At the r²SCAN+U level, V3O2F5 in Immm (at 300 K) shows a median speed (heat carriers along the best direction) of 2.8 km/s and a median lifetime (heat carriers along the best direction) of 27 ps.